First-principles data

| Compound | Space group | Theory | Remark | Bulk modulus B0 [GPa] |
|---|---|---|---|---|
| Pd₆Sb₂P | P6̄2m, #189 | DFT-PBEsol | - | 146 |
| Al₂BP₂As | I4̄m2, #119 | DFT-PBEsol | - | 98 |
| Zr3TeSe2 | R32 | DFT-r2SCAN | - | 114 |
| Cu₄Si₂Te₅Se | P1, #1 | PET-OMAD-S (machine-learned potential) | - | 60 |
| In2Te2S3 | C2/m | PET-MAD-S 1.6+D3(BJ) (machine-learned potential) | - | 24 |
| K₂MgSnTe₄ | I4̄2m, #121 | DFT-PBEsol | - | 19 |
| SnZr₂STe₄Se | Cm, #8 | DFT-r2SCAN | doubtful: it relaxed to a cell whose proportions differ from the given one's by over 8% | 18 |
| Sr₂TaTiNi₂As₄ | C222, #21 | DFT-r2SCAN | - | 74 |
| La₆InSn₂ | P6̄2m, #189 | PET-OMat-S (machine-learned potential) | - | 38 |
| Ti₄C₃S | P6₃/mmc, #194 | DFT-HSE06 | - | 230 |
| Cs₂PdH₂ | I4/mmm, #139 | DFT-HSE06 | - | 13 |
| W3Mo2S7Se3 | Cm | rVV10 | - | 55 |
| Y₂MnGa₃ | P6₃/mmc, #194 | DFT-PBEsol | - | 81 |
| Ca₃Zn₂Si₄ | C2/m, #12 | PET-OMat-S (machine-learned potential) | - | 57 |
| Cu₂InSeS₂ | Cc, #9 | PET-OMAD-S (machine-learned potential) | - | 74 |
| SrScCuSSe₂ | Cmcm, #63 | DFT-PBEsol | - | 64 |